rev-vdW-DF2 gives dicobalt hexacarbonyl tert-butylacetylene adsorbed on bare Cu(111) (coverage 0.67 per nm², intact) (remark: partly dissociated, with a bond stretched by over 18%) a minimum Co-Cu distance between adsorbate Co and surface Cu of 2.51 angstrom.